First-principles data

ordered Ge0.1Si0.9 (R3m, no. 160) by GFN1-xTB (tight binding) -> electron effective mass m* 0.34 m₀
Li4TaBiNb2O12 (R3, no. 146), uniaxial strain ∥ [0001]: +3% by DFT-PBEsol -> electron effective mass m* 2.30 m₀
ordered Hg0.5Zn0.5S (P3m1, no. 156) by DFT (LDA) -> electron effective mass m* 0.08 m₀
Cs6OCl4 (R-3c, no. 167) by DFT (LDA) -> electron effective mass m* 0.36 m₀
InGa3Se4 (P3m1) by PBE+D3(BJ) -> electron effective mass m* 0.09 m₀
CdPO3 (R3, no. 146) by mBJ -> electron effective mass m* 0.92 m₀
NaLaTi2O6 (I-42m, no. 121) by DFT-r2SCAN (remark: doubtful) -> electron effective mass m* 0.84 m₀
InGa3Al2N6 (Cm, no. 8), +3% equibiaxial strain in (010) by SCAN -> electron effective mass m* 0.18 m₀
Bi2Te2Se, isolated sheet, both in-plane lattice constants changed by +2% by WC -> electron effective mass m* 0.08 m₀
Cs3K2Cl5 (P4/mmm) by DFT (LDA) -> electron effective mass m* 0.62 m₀
CaZrCSe (P3m1, no. 156) by vdW-DF (remark: doubtful) -> electron effective mass m* 4.69 m₀
SnWO5 (Cm, no. 8), (001) biaxial strain, ε∥ = +1.5%, ε⊥ = 0 by DFT-r2SCAN -> electron effective mass m* 1.69 m₀
Cs2RbInF6 (Fm-3m, no. 225), -4.5% uniaxial deformation along [111], cell otherwise fixed by DFT-PBEsol -> electron effective mass m* 0.49 m₀
BiAlO3 (I4/mcm, no. 140), at the lattice parameters of InAlO3 by SCAN -> electron effective mass m* 0.23 m₀
Zn4SnSiO8 (F-43m, no. 216) by DFT-r2SCAN -> electron effective mass m* 0.27 m₀
MgZnSiGeO6 (R3, no. 146), +1% uniaxial deformation along [0001], cell otherwise fixed by RPBE -> electron effective mass m* 0.32 m₀
Ge2SbBiTe5 (P3m1) by SCAN -> electron effective mass m* 0.10 m₀
ordered Si0.5Ge2.5N4 (Pm, no. 6), [010]–[001] shear strain: +0.75% by DFT-PBE -> electron effective mass m* 0.27 m₀
LaYAl2O6 (P4/mmm, no. 123), pressurized to 20 GPa by WC -> electron effective mass m* 0.46 m₀
alumotantite (AlTaO4) by DFT-PBE -> electron effective mass m* 0.91 m₀
Li2RhGaO4 (P-3m1, no. 164) by DFT-PBEsol -> electron effective mass m* 0.40 m₀
GeSb2STe3, sheet, +1.5% uniaxial strain in its plane, at right angles to a shortest lattice vector by GLLB-SC -> electron effective mass m* 0.15 m₀
Cu2GaAlO4 (Pc) by PBE+D4 (remark: doubtful: the gap is so narrow that the bands may be inverted) -> electron effective mass m* 0.67 m₀
ordered In0.5Al1.5O3 (R3, no. 146) by DFT (LDA) -> electron effective mass m* 0.37 m₀